Calculated properties

Compound; Space group; Case; Theory; Remark; Result
Ba5Se2I6; C2/m; -; r2SCAN+rVV10; -; formation energy -2.2 eV/atom
tetragonal Ca₂Au₂STeF₂; No. 99; -; rev-vdW-DF2; -; volume 19 Å³/atom
tetragonal Sr₂HfNiO₆; No. 123; -0.75% biaxial strain in the (110) plane; HSE06 hybrid DFT; -; largest spin moment on one atom 0.995 μB
trigonal Ba₂SrZr₂PbO₉; No. 164; -; r2SCAN meta-GGA; doubtful; hole mass (harmonic mean over directions) 1.267 m_e